DFT results

| compound | space group | system | theory | computed bandgap [eV] |
|---|---|---|---|---|
| orthorhombic Cu2TlInSe4 (copper thallium indium selenide) | No. 17 | (2+2) SL | LDA | 0.00 |